At the rev-vdW-DF2 level, CH2C adsorbed on Ir(211) shows a shortest bond from adsorbate C to surface Ir of 1.99 Å, a C-C bond length within the adsorbate of 1.42 Å and a C-H bond length within the adsorbate of 1.09 Å.